As3RbZn4 (P4/mmm) ((001) in-plane biaxial strain of -1.5%) was studied in PET-OMat-S (machine-learned potential), where its energy relative to the unstrained structure equals 2.248 meV per atom and its mean in-plane normal stress in the tension-positive convention equals -0.980 GPa.

CMo2N3Ru2 (P3m1) was studied in PBEsol, where its calculated energy band gap equals 0.00 eV.

Within PBEsol, C5TaTi4 (R-3m) ((0001) in-plane biaxial strain of -0.75%) is found to have an atomic volume of 10.0 Å3/atom.

Within r2SCAN, CoF9KZn3 (Cc) is found to have a maximum site-projected spin moment of 2.770 μ_B.